DFT results

Task: estimate the r2SCAN result for palladium pyrophosphate (space group #15).
Answer: calculated band gap 1.17 eV

Q: What does HSE06 give for CsYBeSe3 (space group #63)?
A: The calculated band gap is 2.93 eV.

Task: estimate the HSE06 result for Be3WN4 (space group #31).
Answer: calculated band gap 4.11 eV

Task: estimate the HSE06 result for K2AgZnCl5 (space group #36).
Answer: calculated band gap 3.99 eV

Task: estimate the r2SCAN result for Ti2VNi (space group #123).
Answer: calculated band gap 0.00 eV

Q: What does HSE06 give for Pd3Bi2Sb2 (space group #12)?
A: The calculated band gap is 0.00 eV.

Task: estimate the HSE06 result for Na2AgPaS4 (space group #10).
Answer: calculated band gap 1.74 eV

Q: What does r2SCAN+rVV10 give for Fr2K2OI2 (space group I4/mmm)?
A: The calculated band gap is 1.56 eV.

Q: What does HSE06 give for Sc3AlC3 (space group Pnma)?
A: The calculated band gap is 0.64 eV.

In the lab, SiC (2H, P63mc) shows a band gap of 3.33 eV (indirect, exciton gap).
Q: What does HSE06 give for 36H-silicon carbide?
A: The calculated band gap is 2.72 eV.

Task: estimate the HSE06 result for CdAu2F12 (space group C2/c).
Answer: calculated band gap 4.18 eV

Task: estimate the HSE06 result for RaSrSmCu3O6 (space group #99) (remark: 4f levels left out).
Answer: calculated band gap 1.93 eV

Measurements on CaTa2O6 (phase not stated) find a band gap of 4.0 eV.
Task: estimate the HSE06 result for calcium metatantalate (space group #225).
Answer: calculated band gap 3.60 eV

Q: What does HSE06 give for Fr2SrNb2O7 (space group C2/m)?
A: The calculated band gap is 3.16 eV.

Task: estimate the HSE06 result for C8H20F4O4Te (space group #4).
Answer: calculated band gap 5.87 eV

Q: What does HSE06 give for V2CoIrSi2 (space group #6)?
A: The calculated band gap is 1.13 eV.

Task: estimate the HSE06 result for DyEr2In3Te6 (space group #12) (remark: 4f levels left out).
Answer: calculated band gap 0.20 eV

Q: What does HSE06 give for MnInAlS4 (space group Imma)?
A: The calculated band gap is 1.33 eV.

Q: What does r2SCAN+rVV10 give for RbTaSiS5 (space group P-1)?
A: The calculated band gap is 1.11 eV.

Task: estimate the HSE06 result for BiMnWO6 (space group #9).
Answer: calculated band gap 2.64 eV

Q: What does HSE06 give for PbGaBrCl4 (space group #12)?
A: The calculated band gap is 4.43 eV.

Task: estimate the r2SCAN+U result for VSe2O6 (space group #103).
Answer: calculated band gap 1.83 eV

Task: estimate the r2SCAN+rVV10 result for C11H9N5S (space group #2).
Answer: calculated band gap 1.76 eV

Task: estimate the r2SCAN result for YPd6In5 (space group Cmmm).
Answer: calculated band gap 0.00 eV

Task: estimate the HSE06 result for Li4BeH6 (space group #9).
Answer: calculated band gap 5.67 eV

Q: What does HSE06 give for SmPu2O6 (space group #164) (remark: 4f levels left out)?
A: The calculated band gap is 0.00 eV.

Task: estimate the HSE06 result for LiTaTeO6 (space group R3).
Answer: calculated band gap 4.30 eV

Task: estimate the HSE06 result for Rb2MoCl6 (space group #166).
Answer: calculated band gap 1.50 eV

Task: estimate the HSE06 result for Ni2Rh6Pd (space group C2/m).
Answer: calculated band gap 0.00 eV

Experiment gives GeTe (R3m) an optical gap of 0.8 eV (crystalline, approximate absorption edge, probably Burstein-shifted above the true gap).
Q: What does GW (G0W0 from r2SCAN) give for GeTe (space group Pnma)?
A: The calculated band gap is 0.68 eV.

Task: estimate the HSE06 result for ordered Ba0.5Ca0.5P2O6 (space group #14).
Answer: calculated band gap 7.57 eV

Q: What does HSE06 give for C9H11AlN2 (space group #12)?
A: The calculated band gap is 3.84 eV.